Simulation summary

a-In-Ga-O (cation ratio In:Ga = 1:2), In atom (bonded to 5 O; 3.17 Å from the defect) at an O vacancy (charge 0; the missing O was bonded to 1 In and 2 Ga; nearest metals Ga at 1.5 Å, In at 1.9 Å, Ga at 2.4 Å, In at 3.2 Å and Ga at 3.6 Å) by DFT-r2SCAN (remark: not checked against measurements; a learned potential made the glass; with the core hole its sign may differ) → In 1s XPS binding energy shift (initial-state approximation) referenced to the mean of all In sites in the defect-free film 0.52 eV, change in the atom's initial-state In 1s binding energy on introducing the defect -0.01 eV
a-In–Ga–Zn–O with cation ratio In:Ga:Zn = 2:1:3, O atom (bonded to 1 In and 3 Zn; 2.81 Å from the defect) at interstitial H (charge -1; as H on metal; nearest metals Zn at 1.6 Å, Zn at 1.7 Å, Ga at 2.5 Å, Zn at 2.5 Å and Ga at 3.0 Å) by DFT-r2SCAN (remark: such values missed their lab check; a learned potential made the glass; usually not the lowest form at this charge) → NQCC C_Q for ¹⁷O -3.19 MHz, quadrupolar asymmetry parameter η_Q 0.40
cubic ordered In₀.₂₅Al₀.₇₅P [P-43m], Ni incorporated on the Al sublattice (Ni_Al), chemically ordered alloy by DFT-HSE06 (remark: this method missed its lab check on levels) → emission linewidth at 300 K for electron capture by the 0 charge state 0.26 eV
interstitial H in amorphous In-Si oxide (In:Si = 5:1), mean over samples by HSE06 (relaxed in HSE06) + transition-state theory with r2SCAN prefactors (remark: a learned potential made the glass; the activation energy is too high, to judge by measurements on In-Ga-Zn oxides) → base-10 logarithm of the defect diffusivity in cm²/s at 100 °C in the +1 charge state -19.3, base-10 logarithm of the defect diffusivity in cm²/s at 200 °C in the +1 charge state -15.5, base-10 logarithm of the defect diffusivity in cm²/s at 300 °C in the +1 charge state -13.0, base-10 logarithm of the defect diffusivity in cm²/s at 400 °C in the +1 charge state -11.3
Si₃₂P₄O₇₄ model of phosphosilicate glass with one phosphorus atom per eight silicon atoms, reaction P=O + HCl → P(Cl)-OH of one molecule with one P=O bond, lowest among the bonds of this kind examined by rev-vdW-DF2 on r2SCAN+rVV10 geometries (remark: the same calculation in r2SCAN+rVV10 missed its lab check on reaction energies; the glass is a bond-switching model) → net reaction energy E_rxn (reference: molecule in vacuum and empty glass matrix, negative values favorable) 0.65 eV
zinc-blende GaAs [F-43m], Pd on Ga's site, net spin 2 μB at charge -1 and 1 μB at charge -2 by DD-r2SCAN (remark: the spin is unsure; such values missed their lab check) → PL band width W(0 K) for hole capture by the -2 state 0.11 eV
MFM capacitor at V = 0 (film: Pca21 Hf₀.₅Zr₀.₅O₂ (001), both electrodes: W (110)), 8 cation planes thick, ordered alloy, bcc W strained to fit the film, abrupt single-domain model, polarization counted from cubic fluorite, with Sr in place of all the outermost cations and 1 O removed for each outermost cation at its top interface, at the top electrode by TASK on r2SCAN+rVV10 geometries (remark: the same calculation in r2SCAN+rVV10 missed its lab check; includes any change in the interface's bonding) → electron barrier change ΔΦ_n upon polarization switching (away from the electrode minus toward it) -1.59 eV
a Si vacancy with added 3 H near the interface of SiO2 on the polar faces of 4H-SiC, 0.7 Å into the 4H-SiC from interface 1, the Si face, (0001), of 4H-SiC against SiO2 by DFT-r2SCAN (remark: one site in one model; the same calculation in HSE06 missed its lab check) → (0/-1) charge transition level above the VBM of 4H-SiC 1.26 eV